## Mg3SnSe4 [I-42m]
r2SCAN+rVV10 results
calculated band gap: 1.23 eV

## cubic NbCs₂Br₆ [Fm3̄m, #225]
HSE06 results
calculated band gap: 1.43 eV

## cubic Li₃N₁₂H₃₆AsSe₄ [I4̄3m, #217]
r2SCAN+rVV10 results
calculated band gap: 2.33 eV

## triclinic Co₃TeO₈ [P1, #1]
HSE06 results
calculated band gap: 1.22 eV

## monoclinic La₄N₂Se₂S [C2/m, #12]
GW (G0W0@r2SCAN) results
calculated band gap: 1.78 eV

## triclinic C₃₀H₃₂N₆O₂ [P1̄, #2]
HSE06 results
calculated band gap: 3.83 eV

## monoclinic Ti₂Sr₅N₆ [C2/c, #15]
r2SCAN results
calculated band gap: 2.04 eV

## trigonal WGaBiO₆ [P3̄1c, #163]
HSE06 results
calculated band gap: 2.57 eV

## monoclinic HfFeBr₆ [C2/c, #15]
HSE06 results
calculated band gap: 3.43 eV

## hexagonal ordered Ta₀.₅Nb₀.₅S₂ [P6̄m2, #187]
r2SCAN+rVV10 results
calculated band gap: 0.00 eV

## tetragonal Bi₂Ag₂O₂SeS [P4mm, #99]
HSE06 results
calculated band gap: 1.21 eV

## La6OsCl10 [P-1]
HSE06 results
calculated band gap: 0.63 eV

## rhombohedral U₄Ba₃N₉ [R3̄m, #166]
HSE06 results
calculated band gap: 0.93 eV

## tetragonal Pt₄Sc₄Y₅ [I4/m, #87]
r2SCAN results
calculated band gap: 0.00 eV

## orthorhombic WIn₂Ba₃O₉ [Immm, #71]
HSE06 results
calculated band gap: 3.82 eV

## orthorhombic ZrCaS₃ [Pnma, #62]
r2SCAN results
calculated band gap: 1.54 eV

## orthorhombic Au₃AgCs₄ [Pmm2, #25]
r2SCAN results
calculated band gap: 0.00 eV

## triclinic Eu₂VO₇C [P1̄, #2]
HSE06 results
calculated band gap: 0.13 eV

## Sr4SbP2 [I-42d]
HSE06 results
calculated band gap: 0.00 eV

## Bi2ZnSe4 [C2/m]
r2SCAN+rVV10 results
calculated band gap: 1.18 eV

## Ge3Si [P-4m2]
HSE06 results
calculated band gap: 0.91 eV

## monoclinic NbTiCa₂O₆ [P2₁/m, #11]
HSE06 results
calculated band gap: 1.13 eV

## C16H32CuN14O6 [P-1]
HSE06 results
calculated band gap: 4.07 eV

## monoclinic K₃P₂ [C2/c, #15]
r2SCAN+rVV10 results
calculated band gap: 0.00 eV

## SrAg2SiSe2S2 [C2]
HSE06 results
calculated band gap: 1.38 eV

## monoclinic Nb₄BSe₅ [C2/m, #12]
r2SCAN results
calculated band gap: 0.00 eV

## cubic TiCrLaBaO₆ [F4̄3m, #216]
HSE06 results
calculated band gap: 3.32 eV

## orthorhombic YCa₃Se₄ [Cmmm, #65]
r2SCAN+rVV10 results
calculated band gap: 0.00 eV

## orthorhombic Pt₂IrFe [Cmmm, #65]
r2SCAN results
calculated band gap: 0.00 eV

## rhombohedral CrPuB₂O₆ [R3̄, #148]
HSE06 results
calculated band gap: 3.15 eV

## monoclinic C₃₄H₂₈N₄ [C2/m, #12]
HSE06 results
calculated band gap: 1.60 eV

## ScRuAl5 [P4/mmm]
r2SCAN results
calculated band gap: 0.00 eV